ZrTaAl (space group P63/mmc) / r2SCAN meta-GGA / density 8.900 g/cm³ / mean distance to the nearest neighbour 2.780 Å / lattice constant a 4.791 Å / lattice constant c 5.615 Å / mean distance from the Zr site to its 11 nearest neighbours 2.957 Å
La4CoPdN4 (space group Cmmm) / SevenNet-0 (machine-learned potential) (remark: without LO-TO splitting) / highest zone-center phonon 578 cm-1
rock-salt NpS, +2.4% isotropic strain within the (001) plane / DFT-LDA (remark: without LO-TO splitting) / highest zone-center phonon 321 cm-1
LaHfSbO6 (space group P312, trigonal), +1% (11-20) biaxial strain, out-of-plane dimension fixed / HSE06 hybrid DFT / calculated band gap 5.12 eV
Au3I2ClBr6 (space group C2/m) / r2SCAN meta-GGA / density 5.944 g/cm³ / mean distance to the nearest neighbour 2.650 Å / lattice constant a 7.979 Å / lattice constant b 11.56 Å / lattice constant c 9.139 Å / β of the conventional cell 115.7 °
beta-PbO, [010] axis strained uniaxially by +2% / DFT-LDA / median energy of the optical transitions 4.689 eV
C10H6As4Te4 (space group Fmmm, orthorhombic) / HSE06+D3(BJ) / formation energy 0.51 eV/atom
Ce2NOCl (space group P3m1), P3m1 order with 50% unlike pairs / PET-OMat-S (machine-learned potential) / volume 19.8 Å³/atom
La4SbAs2Te (space group P2/m, monoclinic) / TM / calculated band gap 0.00 eV
SrO2 (space group Pnma, orthorhombic), +0.5% isotropic strain within the (010) plane / DFT (PBEsol) (remark: doubtful) / hole mass (harmonic mean over directions) 1.548 m_e
TeSe3O (space group P1, triclinic), +3% (001) biaxial strain, out-of-plane dimension fixed / DFT (PBEsol) / energy relative to the unstrained cell 5.314 meV/atom / mean in-plane stress, positive in tension 1.074 GPa
V3Ni2 (space group C2/c, monoclinic) / r2SCAN meta-GGA / volume 12.0 Å³/atom